First-principles data

Ti(HI)NI adsorbed on N/Ti-terminated TiN(100) by rev-vdW-DF2 -> shortest Ti–N bond length between adsorbate and surface 2.01 Å, shortest bond from adsorbate Ti to surface Ti 2.75 Å, shortest I–Ti bond length between adsorbate and surface 3.05 Å, shortest N–Ti bond length between adsorbate and surface 1.88 Å, largest Ti-I bond length inside the adsorbate 2.77 Å, iodine–hydrogen bond length in the adsorbate 1.75 Å